Computed values

With hybrid DFT (HSE06), we obtain for a neutral Pt-on-Au antisite in Sc3Pt2Au (space group P4/mmm) (24-atom cell) an electronic DOS in a window of about ±0.4 eV centered on the Fermi energy of 0.448 states/eV per atom. Calculations on a neutral In vacancy in Y6In2NO (space group Fm-3m) (40-atom cell, from the pure elements) with hybrid DFT (HSE06) (remark: doubtful: it includes the strain energy of another functional's geometry) yield a defect formation energy of 4.1 eV.